{"compound": "ordered chalcopyrite zinc tin phosphide", "system": "(110) face, 5.9 Å thick layer", "method": "PET-OMat-S (machine-learned potential)", "specific surface energy [J/m²]": 0.7}
{"compound": "titanium dioxide-II", "space_group": "Pbcn", "system": "(100) face, 11.3 Å thick layer", "lab value": "TiO2 (rutile, P42/mnm): mean surface energy = 2.2 J/m² (calorimetry)", "method": "DFT (PBEsol)", "specific surface energy [J/m²]": 1.3}